compound, space group, method, remark, total energy with respect to the P63mc structure (form 1) [meV per atom]
rock-salt ZnS, #225, TPSS, doubtful: it includes the strain energy of another functional's geometry, 229.3